Calculated properties

gaseous SrH, name: strontium monohydride / ωB97M-V//ωB97X-D3(BJ) / E(cation, optimized) − E(cation, neutral geometry) -0.05 eV / negative-ion energy change on relaxing from the neutral's geometry -0.03 eV
a free-standing (011) film of 8 cation layers cut from polar orthorhombic (Pca21) HfO2, polar axis c, at +1.5% biaxial strain, with 1 × (OH⁻ added on the positive face and H⁺ added on the negative face) per 38 Å² cell / HSE06 on r2SCAN+rVV10 geometries (remark: not checked against measurements; sensitive to the arrangement of H; the k-mesh can miss a band edge) / electron affinity from the bulk CBM at the positive polar surface 2.28 eV / Eea relative to the bulk conduction-band edge (negatively polarised face) 0.53 eV